Simulation summary

DFT-PBEsol gives the (010) surface of CdAl2SnSb4 (Cm) (11.2 Å film) an average nearest-neighbor distance of 2.692 Å, a slab thickness d between the centres of the outermost atoms of 9.898 Å and a separation of the closest pair of atoms of 2.631 Å.

DFT-PBE gives the (11-20) surface of Si3C (P3m1) (6.8 Å film) an average nearest-neighbor distance of 1.983 Å, a slab thickness d between the centres of the outermost atoms of 6.528 Å and a separation of the closest pair of atoms of 1.828 Å.

DFT-PBE gives the (110) surface of Ta2MoCo (Fm-3m) (4.5 Å film) an average nearest-neighbor distance of 2.520 Å, a slab thickness d between the centres of the outermost atoms of 2.189 Å and a separation of the closest pair of atoms of 2.496 Å.

DFT-PBEsol gives the (010) surface of InAl2P3 (Imm2) (11.9 Å film) an average nearest-neighbor distance of 2.378 Å, a slab thickness d between the centres of the outermost atoms of 10.51 Å and a separation of the closest pair of atoms of 2.335 Å.

DFT-PBE predicts that zincblende zinc(II) sulfide (110) (5.8 Å thick) has an average nearest-neighbor distance of 2.300 Å, a slab thickness d between the centres of the outermost atoms of 4.087 Å and a separation of the closest pair of atoms of 2.274 Å.

DFT-PBEsol gives ordered Na0.75Li0.25S (11-20) (P-6m2, hexagonal) (4.3 Å thick) an average nearest-neighbor distance of 2.377 Å, a slab thickness d between the centres of the outermost atoms of 2.521 Å and a separation of the closest pair of atoms of 2.147 Å.

PBE+D3(BJ) predicts that a sheet of CdMgCl2Br2 (Cm, monoclinic) (N = 2 layers) has an average nearest-neighbor distance of 2.599 Å, a vertical height h between the lowest and highest atoms of 9.329 Å and an average interlayer spacing of 6.160 Å.

DFT-PBEsol predicts that rutile iridium dioxide (100) (17.9 Å thick) has an average nearest-neighbor distance of 1.953 Å, a slab thickness d between the centres of the outermost atoms of 17.61 Å and a separation of the closest pair of atoms of 1.942 Å.

DFT-PBEsol predicts that rocksalt magnesium sulphide (110) (Fm-3m, cubic) (9.2 Å thick) has an average nearest-neighbor distance of 2.508 Å, a slab thickness d between the centres of the outermost atoms of 7.417 Å and a separation of the closest pair of atoms of 2.446 Å.

DFT-PBE predicts that CsCl-type ruthenium monosilicide (110) (Pm-3m, cubic) (8.3 Å thick) has an average nearest-neighbor distance of 2.491 Å, a slab thickness d between the centres of the outermost atoms of 6.257 Å and a separation of the closest pair of atoms of 2.443 Å.

DFT-r2SCAN predicts that Rh2ThSi2 (100) (I4/mmm, tetragonal) (8.1 Å thick) has an average nearest-neighbor distance of 2.489 Å, a slab thickness d between the centres of the outermost atoms of 6.516 Å and a separation of the closest pair of atoms of 2.329 Å.

DFT-PBE predicts that PdPtCo2 (110) (Pmmm, orthorhombic) (8.7 Å thick) has an average nearest-neighbor distance of 2.539 Å, a slab thickness d between the centres of the outermost atoms of 6.667 Å and a separation of the closest pair of atoms of 2.454 Å.

DFT-PBEsol predicts that ordered Ga0.5Al0.5N (11-20) (P3m1, trigonal) (4.7 Å thick) has an average nearest-neighbor distance of 1.843 Å, a slab thickness d between the centres of the outermost atoms of 3.240 Å and a separation of the closest pair of atoms of 1.801 Å.

DFT-PBE gives Ni2Pt (010) (P2_1/m, monoclinic) (6.7 Å thick) an average nearest-neighbor distance of 2.467 Å, a slab thickness d between the centres of the outermost atoms of 5.266 Å and a separation of the closest pair of atoms of 2.424 Å.

DFT-PBE gives the (110) surface of Mn2GaAl (Pmmm) (8.7 Å film) an average nearest-neighbor distance of 2.615 Å, a slab thickness d between the centres of the outermost atoms of 6.942 Å and a separation of the closest pair of atoms of 2.605 Å.

DFT-PBEsol gives NiFe2 (110) (I4/mmm, tetragonal) (6.9 Å thick) an average nearest-neighbor distance of 2.420 Å, a slab thickness d between the centres of the outermost atoms of 5.159 Å and a separation of the closest pair of atoms of 2.406 Å.

DFT-PBEsol gives NiCo (11-20) (R-3m, rhombohedral) (7.3 Å thick) an average nearest-neighbor distance of 2.360 Å, a slab thickness d between the centres of the outermost atoms of 5.964 Å and a separation of the closest pair of atoms of 2.342 Å.

PBE+D3(BJ) gives a sheet of HfNCl (R-3m) (2 layers) an average nearest-neighbor distance of 2.316 Å, a vertical height h between the lowest and highest atoms of 15.42 Å and an average interlayer spacing of 9.200 Å.

DFT-PBE gives NiTiSi2 (100) (Pmn2_1, orthorhombic) (9.5 Å thick) an average nearest-neighbor distance of 2.406 Å, a slab thickness d between the centres of the outermost atoms of 7.904 Å and a separation of the closest pair of atoms of 2.313 Å.

rev-vdW-DF2 gives a sheet of NiSb2Te4 (R-3m, rhombohedral) (N = 2 layers) an average nearest-neighbor distance of 2.858 Å, a vertical height h between the lowest and highest atoms of 24.00 Å and an average interlayer spacing of 13.41 Å.

DFT-PBEsol gives ordered Cd0.25Zn0.75O (010) (Cm, monoclinic) (5.0 Å thick) an average nearest-neighbor distance of 1.927 Å, a slab thickness d between the centres of the outermost atoms of 3.582 Å and a separation of the closest pair of atoms of 1.862 Å.

DFT-PBEsol predicts that a (001) film of InCl (indium(I) chloride) (~9 Å thick, outermost In replaced by Li) has an average nearest-neighbor distance of 2.413 Å, a vertical height h between the lowest and highest atoms of 6.423 Å and a distance from a substituent to the closest unsubstituted atom of the slab of 2.248 Å.

DFT-PBEsol predicts that the (110) surface of Sb2AsS2 (C2/m) (11.0 Å film) has an average nearest-neighbor distance of 2.495 Å, a slab thickness d between the centres of the outermost atoms of 10.93 Å and a separation of the closest pair of atoms of 2.420 Å.

DFT-PBEsol gives Al3Cu (010) (C2/m, monoclinic) (8.3 Å thick) an average nearest-neighbor distance of 2.595 Å, a slab thickness d between the centres of the outermost atoms of 6.894 Å and a separation of the closest pair of atoms of 2.485 Å.